{"formula": "gas-phase ion-pair formation e⁻ + ScCl2(NHtBu) → ScCl2⁻ + NHtBu⁺ (rearranged) + e⁻", "xc": "ωB97M-V//ωB97X-D3(BJ)", "remark": "not checked against measurements; unsure, as CCSD(T) disagrees", "thermodynamic energy threshold E_thr at 0 K [eV]": 7.47}
{"formula": "dipalladium silicide", "sg": "P6̄2m, No. 189", "case": "Fe2P-type structure, in shear on (11-20) along [0001], other stresses relaxed", "xc": "DFT (r2SCAN)", "minimum optical phonon frequency at Γ (14% shear strain, imaginary shown as negative) [THz]": 1.03}
{"formula": "amorphous InGaZnO₄ slab bearing 6.9 OH per square nanometer of surface", "case": "band of the O-H stretch of hydrogen-bonded OH bonded to Ga and In (one mode per cell) at the reacting site after the step O-GaMe2* + H2O → O-GaMe(OH)* + CH4 (earlier: GaMe3 binds at O-H and loses Me as CH4), 1.2 nm² cell", "xc": "r2SCAN+rVV10", "remark": "such values missed their lab check in r2SCAN+rVV10; one small patch, and a learned potential made the glass; the product may have lower forms; rough for a hydrogen-bonded group", "fundamental frequency in the Morse oscillator model [1/cm]": 3241}
{"formula": "the reaction AlH3(N(CH3)3)* → AlH2(N(CH3)3)* + H* on Al-terminated Al3Ta(110) precovered with 7.2 CH3 per nm²", "case": "1.4 nm² cell", "xc": "rev-vdW-DF2", "remark": "this method missed its lab check on clean surfaces' barriers; the layer has a lower arrangement that the search missed; any barrier to entering the layer is left out; only an estimate, as no saddle converged", "TS energy vs. gas-phase reactant [eV]": -1.06}
{"formula": "gaseous In(CF3)3", "case": "name: tris(trifluoromethyl)indium", "xc": "binary-encounter-Bethe (BEB) theory on G0W0 levels//ωB97X-D3(BJ)", "remark": "not checked against measurements", "total ionisation cross section σ_ion for 100 eV electrons [Å²]": 18.5, "total ionisation cross section σ_ion for 200 eV electrons [Å²]": 17.2, "total ionisation cross section σ_ion for 500 eV electrons [Å²]": 11.6, "total ionisation cross section σ_ion for 1000 eV electrons [Å²]": 7.43}
{"formula": "aqueous [Bi(C2H7NO)(OH)(H2O)3]²⁺", "case": "pentagonal pyramidal, singlet, ligand bound by 1 alcohol OH and 1 amine N, protonated at coordinated alcohol O; ligand, in any protonation state: ethanolamine", "xc": "B3LYP-D4/C-PCM with 12 explicit outer waters", "average Bi–N(amine) bond length [Å]": 2.454, "average bismuth–alcohol OH bond length [Å]": 2.478, "average Bi–OH bond length [Å]": 2.135, "mean Bi–O(H2O) bond length [Å]": 2.596, "number of hydrogen bonds donated to outer-sphere water molecules": 8, "number of solute–outer water hydrogen bonds with the solute as acceptor": 5}
{"formula": "a single Pt adatom on monolayer 1T-PtSe2", "xc": "transition-state theory on PBEsol with r2SCAN+rVV10's prefactor", "remark": "the same calculation in r2SCAN+rVV10 missed its lab check on barriers", "hopping rate per path in the easiest direction at 25 °C [s⁻¹]": 2.7e+09, "hopping rate per path in the easiest direction at 100 °C [s⁻¹]": 9.2e+09, "hopping rate per path in the easiest direction at 250 °C [s⁻¹]": 3.8e+10}
{"formula": "rutile tin(IV) oxide", "case": "substitutional Mo impurity at the Sn site, charge 0, spin 1, about C2h symmetry, nucleus: O with 1 Mo at 2.03 Å and 2 Sn at 2.07 to 2.08 Å, 2.03 Å from the atom with the most spin, mean of 2 alike", "xc": "r2SCAN on HSE06 geometries", "remark": "in a test radical the isotropic part was over 25% off the all-electron value", "isotropic part of the ¹⁷O hyperfine tensor [MHz]": -1.03, "uniaxial hyperfine constant b of the oxygen-17 nucleus (A∥ = a + 2b) [MHz]": 0.96}